Calculated properties

| Formula | Symmetry | System | Functional | Computed band-gap energy [eV] |
|---|---|---|---|---|
| BaAgAu2Ga | I-4m2, no. 119 | - | DFT-LDA | 0.00 |
| Lu4NO3 | Pm-3m, no. 221 | on the lattice of Sc4NO3 | optB86b-vdW | 0.00 |
| K2Mg2SbBi | P4mm, no. 99 | - | GGA-PBEsol | 0.85 |
| NbNi2 | Immm, no. 71 | - | MS-PBEl | 0.00 |
| LaScSbTe | R3m, no. 160 | - | HSE | 0.00 |
| CuAg | Fd-3m | - | PBEsol+SOC | 0.00 |
| GaAl2As3 | C222_1, no. 20 | on the lattice of GaAl2P3 | HSE | 1.90 |
| Mg2ScSn | P4/mmm | -1.2% biaxial strain in the (001) plane | GGA-PBEsol | 0.00 |